According to r2SCAN, Ru at the Σ13 (431)[-111] symmetric tilt grain boundary in bcc Mo (one solute atom per 1.01 nm²) (remark: this method missed its lab check) has a segregation energy at the most stable site, relative to a substitutional site in bulk Mo (negative = favorable segregation) of -0.90 eV.